DFT results

Compound  Symmetry  System  Theory  Remark  Change in relaxed work of separation per In atom (bulk-to-surface segregation energy, negative if embrittling) [eV]  Relative change in relaxed work of separation with respect to the pure crystal [%]
Al  Fm-3m  cleavage through a sheet of In on Al sites in the (111) plane, 3.63 In per nm² or 1 per 4 primitive cells of the plane, neutral cell, cut between atomic planes 2.30 Å apart  r²SCAN  this method missed its lab check  -0.94  -28.8
Co  P6$_{3}$/mmc, hexagonal  cleavage fracture on a (0001) plane decorated with In_Co substitutional defects, 1 In per 4 primitive in-plane unit cells (planar density 4.78 × 10¹⁴ cm⁻²), electrically neutral cell, fracture plane between layers initially 1.98 Å apart  r2SCAN+rVV10 on rescaled PBEsol geometries  the same calculation in PBEsol missed its lab check  -2.38  -35.6